Within r2SCAN, MoRu3 (P63/mmc) is found to have a zero point swelling of 0.29 % of volume, a volume at 300 K of 14.07 Å³/atom, a density at 300 K of 11.78 g/cm³, a static bulk modulus of 318 GPa, a bulk modulus at 0 K of 314 GPa and a bulk modulus at 300 K of 309 GPa.